MnN (P-4m2); DFT-r2SCAN; density 6.01 g/cm^3; cohesive energy of the solid 4.05 eV atom⁻¹; D(EF) 0.647 per eV per atom
MgZrN2 (R3m); DFT-HSE06; calculated smallest valence-to-conduction band separation at the same k-point 2.71 eV; calculated electronic band gap Eg with SOC included 1.94 eV